Formula, Case, Method, Remark, Quadrupole coupling C_Q of ¹⁷O [MHz], Field-gradient asymmetry η
amorphous Ga-Zn oxide (Ga:Zn = 5:1), "O atom (bonded to 2 Ga and 1 Zn; 3.93 Å from the defect) at an O vacancy (charge +2; the missing O was bonded to 3 Ga and 1 Zn; nearest metals Ga at 2.1 Å, Ga at 2.3 Å, Ga at 2.8 Å, Zn at 2.9 Å and Ga at 3.1 Å)", r2SCAN, such values missed their lab check; a learned potential made the glass; includes a lasting rearrangement of the glass, 5.45, 0.68